interstitial N near the interface of amorphous Al2O3 on amorphous InGaZn4O7, 1.7 Å into the amorphous InGaZn4O7 from interface 1, bonded to 1 Al + 2 O at charge +3, bonded to 1 O + 3 Zn at charge -1, Fermi level at the VBM of amorphous InGaZn4O7, against N2 molecules
functional: DFT-HSE06
remark: one site in one model; not converged with the cell's size; its depth differs with its charge; not checked against measurements
formation energy (charge +3): -2.28 eV
formation energy (charge +2): -1.04 eV

near-interfacial V_O defect with one F atom added, a-ZrO₂ on a-Al₂O₃, d_int = 0.1 Å (in a-Al₂O₃, from interface #1)
functional: DFT-r2SCAN
remark: one site in one model; includes a wider rearrangement of the stack; a lower structure may be missing; not checked against measurements
passivation reaction energy (negative if exothermic) exchanging atoms with F2 molecules (Fermi level at mid-gap of amorphous ZrO2): -4.56 eV
passivation reaction energy (negative if exothermic) from HF, releasing 1/2 H2 (Fermi level at mid-gap of amorphous ZrO2): -1.74 eV

zinc blende indium phosphide (F4̄3m), In-site Ag, global-minimum configuration found for each charge state
functional: DFT-HSE06
change in formation energy at a hydrostatic volume change of -1.5% (charge 0): -32 meV
change in formation energy at a hydrostatic volume change of +1.5% (charge 0): 28 meV
change in formation energy at -2% biaxial strain in the (001) plane in the most favourable orientation (charge 0): -183 meV
change in formation energy at +2% biaxial strain in the (001) plane in the most favourable orientation (charge 0): -39 meV
change in formation energy at -1% strain under uniaxial stress along [110] in the most favourable orientation (charge 0): -37 meV
change in formation energy at +1% strain under uniaxial stress along [110] in the most favourable orientation (charge 0): -39 meV

diamond cubic silicon, pair made of a Fe interstitial and Au at a substitutional site, charge -1, spin 2, about Cs symmetry, nucleus: Si with 4 Si at 2.34 to 2.41 Å and 1 Fe at 2.57 Å, 2.57 Å from the atom with the most spin
functional: DFT-HSE06
remark: the ground state is unsure
net spin on the atom (in its Voronoi cell): 0.026 electrons
net s spin on the atom (in its PAW sphere): 0.003 electrons
net p spin on the atom (in its PAW sphere): 0.013 electrons
net d spin on the atom (in its PAW sphere): -0.001 electrons

OH⁻ cleavage of the Ge-O bond in GeH(SiH₃)₂-OH, a cluster model of SiGe, in aqueous solution, associative pathway, 3 additional explicit waters, etchant concentration 1 mol/L
functional: r2SCAN-D4/SMD//B3LYP-D4
remark: this method missed its lab check
Gibbs energy of the reactant complex relative to the separated reactants (25 °C): 4.0 kJ/mol
Gibbs energy of the first transition state relative to the separated reactants (Ge-O forms and H transfer, 25 °C): 28.4 kJ/mol
Gibbs energy of the intermediate relative to the separated reactants (adduct, 25 °C): 28.7 kJ/mol
Gibbs energy of the second transition state relative to the separated reactants (Ge-O breaks and H transfer, 25 °C): 32.4 kJ/mol
Gibbs energy of the product complex relative to the separated reactants (25 °C): 3.8 kJ/mol

V_O near the SiO₂/Al₀.₂₅Ga₀.₇₅N interface on the polar faces of Al₀.₂₅Ga₀.₇₅N, 1.0 Å into the a-SiO₂ layer from interface 1 with the (0001) metal face of Al₀.₂₅Ga₀.₇₅N, bonded to 1 Al and 1 Si
functional: DFT-HSE06
remark: one site in one model
net spin moment (charge state 0): 0.00 μB
shortest distance across the vacancy, Si-Al (charge state 0): 2.61 Å

wz-ZnS with a cation-site Ca concentration of 25%, unstressed single-domain crystal, disorder represented by a single Zn₃₆Ca₁₂S₄₈ quasirandom cell
functional: DFT (LDA)
remark: not checked against measurements
piezoelectric constant e33: 0.67 C/m²
piezoelectric constant e31: -0.42 C/m²
piezoelectric constant e15: -0.23 C/m²
piezoelectric constant e31,f of a clamped film: -0.71 C/m²

3C-silicon carbide, pair made of C-site N and C on the Si site, 3C polytype, charge 0, spin 1/2, about C3v symmetry, nucleus: Si with 4 C at 1.87 to 1.94 Å, 3.05 Å from the atom with the most spin, mean of 6 alike
functional: r2SCAN on HSE06 geometries
net spin on the atom (in its Voronoi cell): 0.019 electrons

chlorine-passivated Si₀.₅Ge₀.₅(100)-2×1 surface (one Cl on each dimer atom), surface Si atom (bonded to Si and 2 Ge, and to N of the adsorbate; 1.9 Å below the adsorbate-free surface's top heavy atom) beside reacted Hf(NMe2)4 (turned into C8H24ClHfN4 (with Cl from the slab, on Si)), at a coverage of 0.82/nm²
functional: r2SCAN+rVV10
remark: one random arrangement of the alloy; other products may be lower
bond length Si-Si: 2.40 Å
shortest bond length Si-Ge: 2.41 Å
longest bond length Si-Ge: 2.50 Å
bond length Si-N (to the adsorbate): 1.82 Å

SiMe3(NMe2) adsorbed on hydroxylated tetragonal SrTiO3(001), SrO-ended, with 3.3 OH that bridge two Sr and 3.3 lattice OH per nm², associative (non-dissociative) adsorption at 0.83 nm⁻²
functional: r2SCAN+rVV10
remark: the real surface's reconstruction is left out; the surface is metastable, as it has a lower form; a bond of the surface opens
shortest bond from adsorbate N to surface Sr: 2.85 Å
largest change in Si-N bond length on adsorption: 0.039 Å
largest change in C-N bond length on adsorption: 0.023 Å

S segregated to a substitutional site at the Σ5 (210)[001] STGB in fcc Cu, 0.14 nm² of boundary per S atom, tensile test along the boundary normal at T = 0 K, in-plane lattice constants held fixed, 30-site bicrystal, shortest in-plane dimension 3.6 Å, boundary separation 12 Å
functional: DFT-PBEsol
remark: not checked against measurements; less sure, as a step didn't converge; the boundary with S gave way in part first, so it may depend much on the loading steps
change in the ideal tensile strength from the clean boundary's: -41.9 %

surface reaction HCOOH(ads) → HCOO(ads) + H(ads) on Rh(111) precovered with 1.9 ethylcyclopentadienyl groups per nm², surface cell area 1.57 nm²
functional: rev-vdW-DF2
remark: this method missed its lab check on clean surfaces' barriers
activation barrier from the adsorbed reactant: 0.13 eV
reverse activation barrier from the separately adsorbed products: 0.88 eV

clean Ag(111), ordered monolayer of the phosphonic acid C6H2F5O3P (R-PO(OH)2 → RPO3H* + ½ H2, R = pentafluorophenyl), molecules packed at 2.78 per nm², 1 to a cell
functional: rev-vdW-DF2
remark: this kind of calculation missed its lab check; such changes were mostly too negative
change in work function on coating: 0.72 eV

HCHO adsorbed on Mo(110) precovered with 6.2 Br per nm², 1.12 nm² cell
functional: rev-vdW-DF2
shortest bond from adsorbate C to surface Mo: 2.34 Å
shortest bond from adsorbate H to surface Mo: 2.09 Å
shortest bond from adsorbate O to surface Mo: 2.11 Å
longest C-H bond length within the adsorbate: 1.14 Å
C-O bond length within the adsorbate: 1.42 Å

amorphous Zr2Al2O7, one triplet O2 molecule, at one cell's bottleneck, in a ring of 4 Al, 3 Zr and 7 O atoms, centred 1.49 Å from the nearest atom of the undisturbed glass, closest contact O to Al 2.04 Å
functional: r2SCAN+rVV10
remark: a learned potential made the glass; bonds of the glass change; the search can miss sites where the gas takes an electron or reacts; for the intact gas, which may also react with the glass; the gas is partly an ion, which semilocal DFT favours; a lower path may be missing
length of the hop over the barrier: 2.0 Å
largest net move of an atom of the glass in the hop over the barrier: 1.4 Å
barrier of that single hop from its shallower side (at coarser settings): 1.23 eV
barrier of that single hop from its deeper side (at coarser settings): 1.34 eV

beta-Si3N4 (P63/m), Al on Si's site next to interstitial H, net spin 1 μB at charge -1 and 0 μB at charge -2
functional: DFT-r2SCAN
remark: one charge is never the lowest (negative U); it has rearranged away from the named sites; the pair isn't bound at some charges
mass-weighted displacement ΔQ between the charge states (-1/-2): 2.96 amu^½ Å
largest displacement of an atom between the charge states (-1/-2): 0.81 Å

palladium (Pd) (Fm3̄m), under uniaxial tension along [100], all other stress components relaxed
functional: DFT-r2SCAN
remark: a lower, probably false magnetic state was set aside; past the first instability in r2SCAN
lowest phonon frequency (over a small supercell's wavevectors without the translations, negative if imaginary, at 7.5% tensile strain): 2.20 THz
lowest phonon frequency (over a small supercell's wavevectors without the translations, negative if imaginary, at 10% tensile strain): 1.96 THz
lowest phonon frequency (over a small supercell's wavevectors without the translations, negative if imaginary, at 12.5% tensile strain): 1.66 THz
lowest phonon frequency (over a small supercell's wavevectors without the translations, negative if imaginary, at 20% tensile strain): -0.93 THz
lowest phonon frequency (over a small supercell's wavevectors without the translations, negative if imaginary, at 30% tensile strain): -3.11 THz

amorphous phase of In-Ga-Zn-O with 2:3:1 cation stoichiometry, Zn atom (bonded to 4 O at 1.98 to 2.03 Å), pristine, quenched model 5
functional: LAK on r2SCAN geometries
remark: such values missed their lab check; a learned potential made the glass; the sign means little, as η is near 1
quadrupole coupling C_Q of ⁶⁷Zn: 13.8 MHz

three-coordinated Ge defect (2 × Ge, 1 × O neighbors) near the interface of Ge(001) with SiO₂, 0.6 Å into the Ge from interface 1, total charge 0, reaction: Ge• + HCl → Ge-Cl + H
functional: r2SCAN+rVV10
remark: one path at one site in one model; a route with other bond changes is lower; the released atom ends up bonded, not free; an end point may not be fully relaxed; may include a change elsewhere in the stack; more than one step, with one saddle converged; not checked against measurements
reverse barrier: 0.67 eV

Ru(C6H6)(chd) adsorbed on Al-terminated RuAl(100) precovered with 22.3 Ru per nm², 1.61 nm² cell, chd: 1,3-cyclohexadiene
functional: rev-vdW-DF2
remark: this method missed its lab check on clean surfaces; the surface itself rearranges; an adsorbate's ring lies on the surface, and has nearly left its metal; it may split as it lands; the search may have missed a lower arrangement of the layer; it binds differently on the clean surface
change in adsorption energy from the clean surface (positive if weaker): -6.22 eV

InGaZnO₄ (amorphous, quench rate = 270 K/ps), In atom (bonded to 5 O; to 6 O without the defect; 2.60 Å from the defect) at an O vacancy with one H 4.6 Å away (charge +1; as H on metal; the missing O was bonded to 1 In and 3 Zn; the metals nearest to the vacant site are Zn at 1.9 Å, Zn at 2.3 Å, In at 2.6 Å, Zn at 2.9 Å and Ga at 3.2 Å)
functional: HSE06 on r2SCAN geometries
remark: such values missed their lab check, which had only other elements; a learned potential made the glass; includes a lasting rearrangement of the glass
quadrupole coupling C_Q of ¹¹⁵In: 216 MHz

hydroxylated α-Al2O3(0001), with 15.3 bridging OH per nm², reaction O-H* + (O)2InMe* → (O)3In* + CH4 (later ligand exchange; following O-H* + InMe3 → O-InMe2* + CH4 and then O-H* + O-InMe2* → (O)2InMe* + CH4; the grafted In is bonded to two O and one OH of the surface), 1.37 nm² cell
functional: RPBE//r2SCAN+rVV10
remark: not checked against measurements
reaction energy (to the separated products): 1.16 eV
reaction energy (to the adsorbed products, before desorption): 1.21 eV
desorption energy of the gaseous product: -0.05 eV

the gas-phase protolysis TaBr4Cl + HCl → TaBr3Cl2 + HBr
functional: transition-state theory with Eckart tunneling on PBE0-D3(BJ)//ωB97X-D3(BJ)
remark: the same calculation in ωB97M-V missed its lab check on rates
log10 of the rate constant in cm³ molecule⁻¹ s⁻¹ (100 °C, high-pressure limit): -14.5
log10 of the rate constant in cm³ molecule⁻¹ s⁻¹ (200 °C, high-pressure limit): -14.2
log10 of the rate constant in cm³ molecule⁻¹ s⁻¹ (300 °C, high-pressure limit): -14.0
log10 of the rate constant in cm³ molecule⁻¹ s⁻¹ (400 °C, high-pressure limit): -13.8

LaAlO₃ (amorphous), reaction Al-O + CH3OH → Al-OCH3 + H-O of one molecule with one Al-O bond, for cleavage of one typical 1.81 Å bond between the Al under attack (bound to 4 O) and the departing O (bound to 2 Al and 2 La, at 94°, 97° and 158° to that bond)
functional: rev-vdW-DF2 on r2SCAN+rVV10 geometries
remark: the same calculation in r2SCAN+rVV10 missed its lab check on reaction energies; a learned potential made the glass; other bonds change too; the search is unsure in glasses with a metal; the attacked bond doesn't fully break
reaction energy (from the free gas and the empty glass, negative if favourable): 2.15 eV